Ba₂LaTaO₆ (C2/m, No. 12)
functional: r2SCAN
energy spacing of the two uppermost valence bands: 0.04 eV

Ti5Nb2Mo4 (P-1)
functional: r2SCAN
unscreened plasma frequency: 3.83 eV
Fermi velocity vF (rms): 2.79 ×10⁵ m/s
resistivity–mean free path product (ρλ): 10.5 ×10⁻¹⁶ Ω m²
ωp,min: 3.58 eV
maximum plasma frequency: 4.13 eV
ρλ product along the best axis: 8.98 ×10⁻¹⁶ Ω m²